Simulation summary

Mg3PdAl3Ge2 [P-62m, No. 189] by optB88-vdW (remark: doubtful: it includes the strain energy of another functional's geometry) → formation energy -0.37 eV per atom
CsMg4As3 [P4/mmm, No. 123] by rSCAN → hole conductivity effective mass (directional harmonic mean) 1.014 mₑ
Li2CdGeSe2Te2 [Fmm2, No. 42], +1% isotropic strain within the (010) plane by r2SCAN meta-GGA → elastic strain energy 1.042 meV/atom, ⟨σ_∥⟩ (tension positive) 0.597 GPa
SrCdSi [I-4m2, No. 119] by HSE12s → DOS within ~0.2 eV of E_F 0.436 states/eV per atom
NaLuRuH6 [F-43m, No. 216] by vdW-DF2 → volume per atom 9.7 Å3/atom
Mo3Rh2Ni [P-6m2, No. 187] by r2SCAN meta-GGA → length of lattice vector a 2.731 Å, c-axis lattice parameter 13.09 Å, ρ 10.85 g/cm^3, mean nearest-neighbor separation 2.674 Å
SrC2 [C2/c, No. 15], constrained to the BaC2 lattice by HISS → theoretical direct band gap 4.909 eV
HfNb2RuN4 [P3m1, No. 156] by HSE12+SOC → DOS within ~0.2 eV of E_F 0.094 states/eV per atom
BSe [R-3m, No. 166], under 1.5 GPa pressure by HSE06+D3(BJ) → volume per atom 14.9 Å3/atom
ZnPt2Si2 [C2/m, No. 12] by AM05 → DOS within ~0.2 eV of E_F 0.284 states/eV per atom
chalcopyrite CuBS2 by r2SCAN meta-GGA (remark: without LO-TO splitting) → top zone-centre optical mode 653 cm-1
InBiO4 [Cmmm, No. 65] by PET-OMAD-S (machine-learned potential) → volume per atom 13.5 Å3/atom
ordered Ga0.8Al0.2As0.6Sb0.4 [R3m, No. 160], +2.4% isotropic strain within the (10-10) plane by DFT (PBEsol) → minimum optical phonon frequency ω_min at the Γ point (imaginary modes negative) 36.32 cm-1
Sr2Cu2Zn [Immm, No. 71] by BEEF-vdW → DOS within ~0.2 eV of E_F 0.510 states/eV per atom
HfAgGa2 [P4/mmm, No. 123], constrained to the NbAgGa2 lattice by vdW-DF3-opt1 (remark: doubtful) → avg. Fermi velocity v_F 7.044 10⁵ m/s
ordered CuS0.5Te0.5 [P-4m2, No. 115] by r2SCAN meta-GGA → length of lattice vector a 3.811 Å, c-axis lattice parameter 5.686 Å, ρ 5.764 g/cm^3, mean nearest-neighbor separation 2.308 Å
SnGeSSe [Cm] by PET-MAD-S 1.6 (machine-learned potential) → maximum phonon frequency at Γ (simulation cell) 241.7 cm-1
ZnInPS [R3m, No. 160] by HSE06 hybrid DFT → theoretical direct band gap 1.701 eV
LiMg2AlSe4 [I-4, No. 82] by r2SCAN meta-GGA (remark: without LO-TO splitting) → top zone-centre optical mode 383 cm-1
In2BiSe [R-3m, No. 166] by DFT (PBEsol) → DOS within ~0.2 eV of E_F 0.419 states/eV per atom, avg. Fermi velocity v_F 8.704 10⁵ m/s, VRH shear modulus G 16.61 GPa, VRH-averaged elastic modulus E 45.13 GPa, elastic constant C11 74.24 GPa, elastic constant C12 40.03 GPa
scheelite HfGeO4, uniaxial strain ∥ [100]: +2.4% by r2SCAN meta-GGA → static ε_r 16.6
TaIr2Cu [I4/mmm, No. 139] by DFT (PBEsol) → formation energy -0.43 eV per atom
PoGa2S4 [I4/m, No. 87], under biaxial strain of +3.6% in the (001) plane, other dimensions fixed by DFT (PBEsol) → theoretical band gap E_g 1.63 eV
Y3PbC [Pm-3m, No. 221] by PET-OMAD-S (machine-learned potential) → volume per atom 22.9 Å3/atom